Simulation summary

transition-state theory on rev-vdW-DF2//r²SCAN+rVV10 (no better than guessing on published processes) predicts that the initial uptake of trichloro(cyclopentadienyl)hafnium with no inhibitor on amorphous Si3N4 with 4.3 NH2 and 4.3 NH per nm² versus amorphous SiO2 with 4.1 OH per nm² (precursor at 10 Pa) (remark: this method missed its lab check on sticking probabilities; first steps on ideal surfaces, not a film's selectivity; one patch of a glass that a learned potential made; the slab has a lower form; this approach missed its lab check on selectivity; uptake on SiO2 may be too low) has a base-10 logarithm of the uptake rate on Si3N4 normalized to that on SiO2 at 150 °C of 0.2, a base-10 logarithm of the uptake rate on Si3N4 normalized to that on SiO2 at 250 °C of 0.0 and a base-10 logarithm of the uptake rate on Si3N4 normalized to that on SiO2 at 350 °C of -0.2.